Simulation summary

Task: estimate the r²SCAN result for Ta6CN2 (space group P312).
Answer: ρ_calc 15.48 g/cc, E_coh 8.14 eV/atom and total DOS at the Fermi energy 0.284 per eV per atom

Task: estimate the GGA-PBE result for BiVO4 (space group Ama2).
Answer: ρ_calc 5.53 g/cc, energy above the lowest-energy combination of other phases 24 meV atom⁻¹ and E_coh 5.36 eV/atom
Measurements on BiVO4 (pucherite, Pbcn) find a density of 6.57 g/cm³ (calculated from X-ray cell).

Q: What does r2SCAN+rVV10 give for Cs3MnCl5 (space group P6_3/mcm)?
A: The ρ_calc is 3.71 g/cc, the energy above the lowest-energy combination of other phases is 92 meV atom⁻¹ and the E_coh is 3.45 eV/atom.
As measured, Cs3MnCl5 (Cs3CoCl5 type, I4/mcm) has a density of 3.3 g/cm³ (X-ray density).

Task: estimate the r2SCAN+rVV10 result for Li2Zn(CO3)2 (space group P-1).
Answer: ρ_calc 3.27 g/cc, energy above the lowest-energy combination of other phases 16 meV atom⁻¹ and E_coh 5.24 eV/atom

Task: estimate the r2SCAN+rVV10 result for alpha-ditungsten carbide (space group P-3m1).
Answer: ρ_calc 16.93 g/cc, energy above the lowest-energy combination of other phases 189 meV atom⁻¹, E_coh 8.12 eV/atom and total DOS at the Fermi energy 0.45 per eV per atom
As measured, it has a density of 17.2 g/cm³ (Mo2C type, pycnometer). As measured, W2C (hexagonal) has a cohesive energy of 8.44 eV per atom (atomization energy from thermochemical data at 298 K).

Q: What does r²SCAN give for Hf9Nb3Re2 (space group P63/mmc)?
A: The ρ_calc is 13.00 g/cc, the energy above the lowest-energy combination of other phases is 58 meV atom⁻¹, the E_coh is 6.63 eV/atom and the total DOS at the Fermi energy is 0.97 per eV per atom.

Task: estimate the r2SCAN+U result for AgCuNiF6 (space group Pc).
Answer: ρ_calc 5.12 g/cc, energy above the lowest-energy combination of other phases 38 meV atom⁻¹ and total DOS at the Fermi energy 0.11 per eV per atom

Task: estimate the r2SCAN+rVV10 result for LiSrF3 (space group Pnma).
Answer: ρ_calc 4.41 g/cc, energy above the lowest-energy combination of other phases 20 meV atom⁻¹ and E_coh 5.08 eV/atom

Task: estimate the r²SCAN result for Be3H4F2 (space group C2).
Answer: ρ_calc 1.44 g/cc, energy above the lowest-energy combination of other phases 42 meV atom⁻¹ and E_coh 3.69 eV/atom

Q: What does r²SCAN give for K3Au5In (space group Imma)?
A: The ρ_calc is 8.65 g/cc, the energy above the lowest-energy combination of other phases is -21 meV atom⁻¹, the E_coh is 2.83 eV/atom and the total DOS at the Fermi energy is 0.28 per eV per atom.

Q: What does r2SCAN+U give for BiCoF6 (space group P-1)?
A: The ρ_calc is 5.38 g/cc and the energy above the lowest-energy combination of other phases is 46 meV atom⁻¹.

Task: estimate the r2SCAN+rVV10 result for Li3N (space group Fm-3m).
Answer: ρ_calc 1.90 g/cc, energy above the lowest-energy combination of other phases 135 meV atom⁻¹ and E_coh 2.74 eV/atom
As measured, Li3N (phase not stated) has a density of 1.27 g/cm³ (hexagonal).

Q: What does r2SCAN+rVV10 give for lithium iodide (space group Fm-3m) (no spin)?
A: The ρ_calc is 4.19 g/cc and the E_coh is 2.90 eV/atom.
When LiI (B1, Fm-3m) is measured, the density is 4.06 g/cm³. When LiI (Fm-3m) is measured, the cohesive energy is 544 kJ/mol (sum over several changes of state).

Q: What does r2SCAN+rVV10 give for CrB2O3F2 (space group Cmc2_1)?
A: The ρ_calc is 3.44 g/cc, the energy above the lowest-energy combination of other phases is 42 meV atom⁻¹ and the E_coh is 5.97 eV/atom.

Q: What does r²SCAN give for rhenium dioxide (space group P2_1/c) (no spin)?
A: The ρ_calc is 11.53 g/cc, the E_coh is 5.96 eV/atom and the total DOS at the Fermi energy is 0.397 per eV per atom.
As measured, ReO2 (phase not stated) has a density of 11.4 g/cm³ (orthorhombic).

Task: estimate the r²SCAN result for BaPbCu2S4 (space group Ama2).
Answer: ρ_calc 5.13 g/cc and E_coh 3.91 eV/atom

Q: What does GGA-PBE give for Pt5P2 (space group C2/c)?
A: The ρ_calc is 14.34 g/cc, the energy above the lowest-energy combination of other phases is 84 meV atom⁻¹, the E_coh is 5.27 eV/atom and the total DOS at the Fermi energy is 0.40 per eV per atom.

Task: estimate the r2SCAN+U result for Fe4V3O12 (space group P1).
Answer: ρ_calc 4.74 g/cc

Q: What does r²SCAN give for NiCrSe2 (space group P-3m1)?
A: The ρ_calc is 6.56 g/cc, the energy above the lowest-energy combination of other phases is 78 meV atom⁻¹, the E_coh is 3.83 eV/atom and the total DOS at the Fermi energy is 0.33 per eV per atom.

Task: estimate the r²SCAN result for Th2Ir3Si5 (space group Ibam).
Answer: ρ_calc 11.33 g/cc, energy above the lowest-energy combination of other phases -45 meV atom⁻¹, E_coh 6.72 eV/atom and total DOS at the Fermi energy 0.20 per eV per atom

Task: estimate the r²SCAN result for KSi2N3 (space group Cmc2_1).
Answer: ρ_calc 3.40 g/cc, energy above the lowest-energy combination of other phases 21 meV atom⁻¹ and E_coh 5.21 eV/atom

Task: estimate the r²SCAN result for LiNi3O4 (space group Immm).
Answer: ρ_calc 5.90 g/cc, energy above the lowest-energy combination of other phases 4 meV atom⁻¹, E_coh 4.72 eV/atom and total DOS at the Fermi energy 0.10 per eV per atom

Task: estimate the r²SCAN result for Th3NpO8 (space group R-3m).
Answer: ρ_calc 10.25 g/cc, energy above the lowest-energy combination of other phases 8 meV atom⁻¹ and E_coh 7.80 eV/atom

Q: What does r²SCAN give for TaW4Ge4 (space group I4/m)?
A: The ρ_calc is 13.29 g/cc, the E_coh is 6.11 eV/atom and the total DOS at the Fermi energy is 0.282 per eV per atom.

Task: estimate the r²SCAN result for Rb2PbBi2 (space group Ibam) (no spin).
Answer: ρ_calc 5.54 g/cc and E_coh 2.10 eV/atom

Task: estimate the r2SCAN+U result for Mo3O8 (space group Cmmm).
Answer: ρ_calc 4.68 g/cc, energy above the lowest-energy combination of other phases 52 meV atom⁻¹ and total DOS at the Fermi energy 0.17 per eV per atom

Task: estimate the r²SCAN result for Zr2FeCo3Si4 (space group P-4m2).
Answer: ρ_calc 6.55 g/cc, energy above the lowest-energy combination of other phases 14 meV atom⁻¹, E_coh 5.58 eV/atom and total DOS at the Fermi energy 0.40 per eV per atom

Q: What does r²SCAN give for ErScCuZn (space group P4/nmm)?
A: The ρ_calc is 7.39 g/cc, the energy above the lowest-energy combination of other phases is 24 meV atom⁻¹ and the total DOS at the Fermi energy is 0.73 per eV per atom.

Q: What does r²SCAN give for BaLa2S4 (space group I-42d)?
A: The ρ_calc is 5.01 g/cc, the energy above the lowest-energy combination of other phases is 21 meV atom⁻¹ and the E_coh is 5.59 eV/atom.
Experimentally, BaLa2S4 (Th3P4 type, I-43d) has a density of 5.09 g/cm³ (X-ray density).

Q: What does r2SCAN+rVV10 give for K3GdAs2S8 (space group C2/c)?
A: The ρ_calc is 3.01 g/cc, the energy above the lowest-energy combination of other phases is -5 meV atom⁻¹ and the E_coh is 3.78 eV/atom.

Q: What does r2SCAN+U+rVV10 give for Sr3VO5 (space group P4/mmm)?
A: The ρ_calc is 5.18 g/cc, the energy above the lowest-energy combination of other phases is 14 meV atom⁻¹ and the total DOS at the Fermi energy is 0.09 per eV per atom.

Q: What does r²SCAN give for trirutile iron tellurate?
A: The ρ_calc is 5.75 g/cc, the energy above the lowest-energy combination of other phases is -74 meV atom⁻¹ and the E_coh is 4.61 eV/atom.